DFT results

Crystal, Case, Theory, Remark, Average a-axis dynamical effective charge of oxygen [e], Site-averaged b-axis Born effective charge of oxygen [e], Mean Born effective charge Z*_cc of O [e]
superlattice of alternating rutile TiO₂ and SiO₂ layers in the (101) orientation, "P21 structure, 1/1 cation layers per period, no external stress, axes as in undistorted rutile", PBEsol on r2SCAN+rVV10 geometries, not checked against measurements, -2.47, -2.48, -2.81
SrTiO₃ (perovskite), "(001) film at +0.5% biaxial strain, space group Ima2, pseudocubic axes a ≤ b", PBEsol on r2SCAN+rVV10 geometries, not checked against measurements; its symmetry isn't settled, -3.16, -3.16, -3.25